First-principles data

r²SCAN-D4//ωB97X-D3(BJ) gives the abstraction GeCl4(g) + GeH3(g) → GeCl3(g) + GeH3Cl(g) a Δ_rH(298 K) of -29.6 kJ mol⁻¹.
DD-PBE0 on HSE06 geometries predicts that an Au substitutional on Ga in GaP (charge +1, spin 3/2, about Td symmetry, nucleus: Ga with 4 P at 2.36 Å, 6.67 Å from the atom with the most spin, mean of 12 alike) (remark: the ground state is unsure) has a net spin within the atom's Voronoi cell of -0.001 electrons.